Formula & System & Theory & Remark & Magnitude of the cation off-centring relative to the anions, parallel to the surface, at the centre of the film [Å] & Unsigned cation–anion polar displacement along the film normal at mid-thickness [Å] \\
\hline
substrate-free Hf0.5Zr0.5O2 film 8 cation layers thick, cut parallel to the (-101) plane of the monoclinic P21/c crystal & Hf and Zr planes interleaved one by one, +1.5% applied biaxial strain, both faces bare & r2SCAN+rVV10 & not checked against measurements & 0.045 & 0.000 \\